DFT results

PdNb₂S₆ (C2/m, monoclinic), neutral point defect V_Nb, 27-atom cell, chemical potentials of the pure elements | rVV10 | E_f 6.06 eV